Simulation summary

With PBE0-D3(BJ)//ωB97X-D3(BJ), we obtain for the gas-phase dissociative electron attachment e⁻ + LaCl2(SH) → LaCl(SH)⁻ + Cl (remark: not checked against measurements) a thermochemical threshold E_th(0 K) of 4.06 eV. With r2SCAN + Boltzmann transport with a constant mean free path, we obtain for B1 La1 N1 Ni1 (P4/nmm, #129) (crystal structure from r2SCAN) (remark: this method missed its lab check) an ordinary low-field Hall coefficient R_H for B ∥ a at 295 K (negative for electrons) of -2.99 ×10⁻¹⁰ m³/C, a normal Hall coefficient at 295 K in a weak magnetic field parallel to c (negative for n-type conduction) of -0.077 ×10⁻¹⁰ m³/C and an ordinary R_H at 295 K (low-field limit, directional average, negative if electron-like) of -2.02 ×10⁻¹⁰ m³/C. With scalar-relativistic CCSD(T), we obtain for an isolated pair of neutral C and Ba atoms (lowest electronic state found, relative to the separate atoms) (remark: not checked against measurements) an interaction energy ΔE_int at 0.45 Å of 944.9 eV, an interaction energy ΔE_int at 0.5 Å of 702.8 eV, an interaction energy ΔE_int at 0.6 Å of 405.1 eV, an interaction energy ΔE_int at 0.7 Å of 247.8 eV, an interaction energy ΔE_int at 0.8 Å of 158.0 eV and an interaction energy ΔE_int at 0.9 Å of 101.7 eV. Calculations on the Al self-interstitial (Al_{i}) in Al1 N1 (charge +2, spin 1/2, about C3v symmetry, nucleus: Al with 3 N at 1.83 Å and 6 Al at 2.41 Å, part of the defect and with the most spin) with DD-PBE0 on HSE06 geometries (remark: this charge is never the stable one) yield a ²⁷Al nuclear quadrupole coupling constant (NQCC) of -6.53 MHz and a N↑ − N↓ in the atom's Voronoi cell of 0.377 electrons. Calculations on the reaction [C4H6O2]H* + RuO4 → [C4H6O2]ORuO2(OH)* at a full inhibitor layer of butanoic acid (bound by nPrCOOH → C4H7O2* + ½ H2; 6.1 per nm²) on pristine Cu(111) (lateral cell area: 1.48 nm²) with optB88-vdW//r2SCAN+rVV10 (remark: not checked against measurements; an unconfirmed saddle) yield a saddle-point energy relative to the isolated reactants of 0.60 eV. Calculations on Al-doped, O-deficient tetragonal Hf0.5Zr0.5O2 (P42/nmc) with Al on 6.25% of cation sites and compensating vacancies on 1.56% of O sites (film constrained in plane to the (001) net of the polar phase, biaxially strained by -1%, own lowest-energy orientation, alloy modeled by one Hf15Zr15Al2O63 SQS) with r²SCAN (remark: not checked against measurements; the tetragonal cell is distorted, and is tetragonal only on average) yield a mean optical dielectric constant of 4.76. With B2GP-PLYP-D3(BJ)//ωB97X-D3(BJ), we obtain for the gas-phase dissociation BH3(NCMe) → BH2(NCMe) + H (NCMe: acetonitrile) (remark: not checked against measurements) a BDE at 0 K of 3.17 eV. With PBE0-D3(BJ)//ωB97X-D3(BJ), we obtain for the gas-phase dissociative ionization e⁻ + SnMe3(OSiMe3) → SnMe3 + OSiMe3⁺ (rearranged) + 2 e⁻ (remark: not checked against measurements) a thermochemical threshold E_th(0 K) of 10.21 eV. Calculations on the capture of a free electron by vapor-phase Rh(SiH3)(CO) with dissociation to Rh(CO)⁻ + SiH3 with ωB97M-V//ωB97X-D3(BJ) (remark: not checked against measurements) yield a thermochemical threshold E_th(0 K) of 1.85 eV. With LAK on r2SCAN geometries, we obtain for a Zn atom (bonded to 4 O; 3.81 Å from the defect) at an O vacancy holding one H (charge +1; as H on metal; the missing O was bonded to 4 Zn; nearest metals Zn at 1.8 Å, Zn at 1.9 Å, Zn at 1.9 Å, Zn at 2.7 Å and Ga at 3.8 Å) in gallium zinc oxide (amorphous, 1 Ga per 5 Zn) (remark: such values missed their lab check; a learned potential made the glass) a zinc-67 quadrupolar coupling C_Q of -33.6 MHz. Calculations on the aqueous-phase reaction between Si(OH)2(CH3)(OSiH3) and HF forming CH4 and SiF(OH)2(OSiH3) (1 M undissociated species in pure water, implicit solvent only) with ωB97M-V/SMD//B3LYP-D4 (remark: checked against only a few measurements; the continuum hydrates HF too weakly) yield a free energy of reaction ΔG_r (T = 25 °C) of -132.0 kJ mol⁻¹ and a reaction energy (electronic, no ZPE or thermal corrections) of -128.7 kJ mol⁻¹. Calculations on Td-TaIrTe4 (r2SCAN-optimized geometry with lattice parameters a < b < c) with GGA-PBEsol (remark: without dispersion, so weakly bound layers or chains may lie too far apart; its Fermi surface is small, so slight doping could change this greatly) yield a ballistic-limit conductance per cross-sectional area, current crossing the (001) plane of 0.0279 ×10¹⁵ S/m², a ballistic-limit conductance per cross-sectional area, current crossing the (100) plane of 0.0782 ×10¹⁵ S/m², a ballistic-limit conductance per cross-sectional area, current crossing the (010) plane of 0.0220 ×10¹⁵ S/m², a ballistic-limit conductance per cross-sectional area, current crossing the (110) plane of 0.0751 ×10¹⁵ S/m², a ballistic-limit conductance per cross-sectional area, current crossing the (101) plane of 0.0762 ×10¹⁵ S/m² and a ballistic-limit conductance per cross-sectional area, current crossing the (011) plane of 0.0261 ×10¹⁵ S/m². Calculations on an O atom (bonded to 1 In, 1 Ga and 1 Zn; to 1 In, 1 Ga and 2 Zn without the defect; 3.54 Å from the defect) at interstitial H (charge -1; as a hydroxyl; nearest metals Zn at 2.4 Å, Ga at 2.4 Å, Zn at 2.5 Å, In at 2.7 Å and In at 2.8 Å) in amorphous InGaZnO4 with LAK on r2SCAN geometries (remark: such values missed their lab check; a learned potential made the glass; metals trap two of the electrons, and in HSE06 such forms are almost never as stable as charge +1) yield a ¹⁷O NMR quadrupolar coupling parameter C_Q of 4.35 MHz. Calculations on an O atom (bonded to 2 In and 2 Ga at 2.07 to 2.23 Å) in indium gallium oxide (amorphous, 1 In per 2 Ga) (pristine structure from quench run 2) with HSE06 on r2SCAN geometries (remark: such values missed their lab check; a learned potential made the glass; the sign means little, as η is near 1) yield a ¹⁷O NMR quadrupolar coupling parameter C_Q of -1.99 MHz. With r2SCAN ΔSCF on r2SCAN+rVV10 geometries, we obtain for a surface Si atom (bonded to 3 Si, and to Cl of the adsorbate; 0.3 Å below the adsorbate-free surface's top heavy atom; one of 2 alike) beside intact adsorbed SOCl2 on bare Si(100) slab with p(2×2) dimer buckling (adsorbate coverage of 0.85 per nm²) (remark: its lab check passed, but had no case like this; at best metastable, as a reacted form is lower; a bond of the surface opens) a BE(Si 2p3/2) relative to E_vac of the surface prior to adsorption (single-line experimental calibration) of 105.14 eV, a Si 2p3/2 BE shift from the substrate signal of 0.89 eV, a Si 2p3/2 CLS in the initial-state approximation, relative to the substrate peak of 0.80 eV and a final-state (screening) contribution to the Si 2p3/2 binding energy shift from the substrate line of 0.09 eV. With CCSD(T)//ωB97X-D3(BJ), we obtain for the gas-phase ion-pair formation e⁻ + NMe2Pr → nPr⁺ (rearranged) + NMe2⁻ + e⁻ (parent molecule: N,N-dimethylpropylamine) (remark: not checked against measurements) a thermochemical threshold E_th(0 K) of 10.10 eV. With r2SCAN-D4//ωB97X-D3(BJ), we obtain for the gas-phase reaction HfCl4 + Si(OH)(NH2)3 → Hf(OSi(NH2)3)Cl3 + HCl (second reactant: a molecular model of a silanol on nitride; surface modeled: silicon nitride) (remark: not checked against measurements; the saddle lies below the separated products; another of the model's groups binds in the highest saddle, which may lie too low) a ΔH‡(298 K) relative to separated reactants on the singlet surface of -56.1 kJ mol⁻¹. Calculations on the reaction NH2* → NH* + H* on Co/Si-terminated CoSi(100) with rev-vdW-DF2 (remark: this method missed its lab check) yield an activation energy from the adsorbed reactant of 1.52 eV. Calculations on an O atom (neighbours Ga at 1.86 Å (which has 4 O), Ga at 1.88 Å (4 O), Ga at 2.20 Å (4 O); 2.91 Å from the defect) at an O vacancy holding one H (charge +1; as H on metal; the missing O was bonded to 1 In, 1 Ga and 1 Zn; nearest metals Zn at 1.7 Å, Ga at 2.0 Å, In at 2.6 Å, Ga at 3.1 Å and Ga at 3.2 Å) in amorphous In-Ga-Zn oxide (In:Ga:Zn = 1:3:2) with r²SCAN (remark: not checked against measurements; a learned potential made the glass; without the cell's charged background, about 0.2 eV higher per unit of positive charge; with the core hole its sign may differ) yield an initial-state contribution to the O 1s binding energy shift from the average over O atoms in the defect-free film of 0.15 eV and an initial-state O 1s core-level shift (CLS) from the same atom's binding energy in the pristine structure of 0.57 eV. Calculations on the reaction [C4H12NSi]* + Ru(dmbd)(CO)3 → [C4H12NSi]Ru(dmbd)(CO)2* + CO (Ru(dmbd)(CO)3 = tricarbonyl(2,3-dimethylbutadiene)ruthenium) at a full inhibitor layer of bis(dimethylamino)dimethylsilane (bound by SiMe2(NMe2)2 + H* → SiC4H12N* + C2H7N; 0.7 per nm²) on methylated amorphous SiO2 (a model of SiOCH), with 2.8 Si-CH3 and 1.4 OH per nm² (1.45 nm² cell, gas at 10 Pa) with transition-state theory on HSE06-D3(BJ)//r2SCAN+rVV10 (remark: not checked against measurements; an unconfirmed saddle; one patch of a glass that a learned potential made; the slab may have a lower form; with estimated vibrations) yield a log10 of net reaction events per site per second at 150 °C, disregarding competing reactions of -18.4, a log10 of net reaction events per site per second at 250 °C, disregarding competing reactions of -15.4 and a log10 of net reaction events per site per second at 350 °C, disregarding competing reactions of -13.3. Calculations on Ti on Zr's site in monoclinic ZrO2 (P21/c) (charge -2, spin 1, about C1 symmetry, nucleus: O with 3 Zr at 2.10 to 2.22 Å and 1 Ti at 2.25 Å, 2.25 Å from the atom with the most spin) with HSE yield an isotropic ¹⁷O hyperfine constant A_iso of 1.50 MHz, a uniaxial hyperfine constant b of the oxygen-17 nucleus (A∥ = a + 2b) of -1.30 MHz, a ¹⁷O quadrupole coupling constant of 0.36 MHz, an EFG asymmetry (V_xx − V_yy)/V_zz of 0.29, a N↑ − N↓ in the atom's Voronoi cell of 0.039 electrons and a PAW-sphere p spin population of the atom of 0.002 electrons. Calculations on a B-for-Mg substitution (B_{Mg}) in Mg1 O1 (charge +1, atom: O with 1 B at 1.41 Å and 4 Mg at 2.17 to 2.25 Å, 1.4 Å from the defect) with PBEsol ΔSCF on r2SCAN geometries (remark: such values missed their lab check) yield a binding-energy shift of the O 1s photoemission peak from its position in the defect-free material of 2.23 eV. With r²SCAN, we obtain for a N interstitial defect (N_{i}) in B4 C1 (Cm, #8) a Bader charge of the N atom in charge state 0 of -1.97 e and a Bader charge of the N atom in charge state -1 of -2.29 e. With r2SCAN+rVV10, we obtain for a slab model of the orthorhombic Pca21 HfO2 (101) surface (free-standing, 8 cation layers) (polarized along c, with F⁻ adsorbates on the positive surface and fluorine substituted for oxygen on the negative, each at a coverage of 2 per 36 Å²) (remark: not checked against measurements; it may have no barrier to the lower form; only metastable) a vertical distance from cation layer 7 to cation layer 8, counted from the surface with positive bound charge of 1.735 Å. With HSE06 on r2SCAN+rVV10 geometries, we obtain for La_Hf at the 180° domain wall on (010) in polar orthorhombic Hf0.5Zr0.5O2 (space group Pca2_1) (with the tetragonal pattern kept and the polar layers in register, cations ordered in planes that alternate along c, at +1% biaxial strain across the polar axis, charge -1, defect at (0, 0, 0) of the non-polar parent's cell, one defect per 53 Å² of wall, wall moving with oxygen staying in its cation tetrahedron) (remark: not checked against measurements) an E_b of the pristine domain wall (same wall area) of 0.206 eV. With DD-RSH-CAM, we obtain for interstitial Fe in GeSi3 (P-4m2) (an ordered alloy) a nearest-neighbour Fe–Si distance, charge state +2 of 2.50 Å and a nearest-neighbour Fe–Si distance, charge state +1 of 2.46 Å. Calculations on Ti on Se's site in free-standing monolayer 1T-PtSe2 with HSE (remark: depends on the cell's size; the same atoms are lower as another defect; a hybrid suits the metal reservoir poorly; not checked against measurements) yield a formation energy when neutral (from hcp Ti and solid Se) of 0.63 eV. Calculations on polar orthorhombic ZrO2 (space group Pca2_1) with 12.5% of the cations replaced by Y and 6.25% by W (σ = 0, Zr26Y4W2O64 SQS (one configuration), monodomain, direction 1 = longest axis, direction 3 = +P defined from the fluorite structure) with LDA (remark: not checked against measurements) yield a stress-form piezoelectric constant (e33) of -1.95 C/m2, a stress-form piezoelectric constant (e31) of -1.51 C/m2, a stress-form piezoelectric constant (e32) of -1.78 C/m2, a stress-form piezoelectric constant (e15) of -0.19 C/m2 and a stress-form piezoelectric constant (e24) of 0.77 C/m2. With r2SCAN + a wind-force scattering model, we obtain for the migration of a substitutional Mo impurity atom into a neighboring V_Ru in Ru (P6_3/mmc, #194) (migration path of 2.64 Å, initial-to-final site vector (0.33, 0.67, 0.5) in crystal coordinates) (remark: this method missed its lab check; its sign is often wrong in transition metals) an electromigration wind-force coefficient K, Z*_wind × ρ, with j parallel to the jump vector (negative = force in the direction of electron flow) of 158 μΩ cm, a wind-force parameter K = Z*_w ρ for c-axis current (negative when the electron wind pushes the atom along the electron flow) of 159 μΩ cm and a K (Z_wind × ρ, electron wind), j ⊥ c, negative in the direction of electron flow of 155 μΩ cm. With B3LYP-D4/C-PCM, we obtain for the second transition state in the aqueous oxidation of the Si-H bond of Si(OSiH3)3-H (a cluster model of silicon's native oxide) by peracetic acid (3 further explicit waters, etchant at 1 mol/L, multistep oxidation; at this point: H-O forms, Si-H breaks, O-O breaks and H transfer) a Si–H_LG distance (LG: leaving group) of 1.565 Å and a magnitude of the unstable-mode frequency of 516 1/cm. Calculations on a (11-20) slab in vacuum with 10 cation layers cleaved from bulk wurtzite ZnO (space group P6_3mc) (3 H2O adsorbed on each surface per 29 Å² cell) with r2SCAN on r2SCAN+rVV10 geometries (remark: not checked against measurements; some molecules are loosely bound and turn easily; sensitive to the arrangement of H) yield a vacuum-level difference ΔE_vac between the two sides (absolute value) of 0.01 eV. With ωB97M-V//PBE0-D3(BJ), we obtain for the gas-phase reaction MoBr4 + SiH4 → MoHBr3 + SiH3Br (remark: not checked against measurements; oxidative addition wasn't searched) a one-step barrier height in enthalpy at 298 K with respect to the free reactants of 94.3 kJ mol⁻¹, an activation Gibbs energy ΔG‡ at 298 K and 1 bar for a single step, with separated reactants as the zero of energy of 133 kJ mol⁻¹, an activation Gibbs energy ΔG‡ at 500 K and 1 bar for a single step, with separated reactants as the zero of energy of 160 kJ mol⁻¹ and an activation Gibbs energy ΔG‡ at 700 K and 1 bar for a single step, with separated reactants as the zero of energy of 186 kJ mol⁻¹.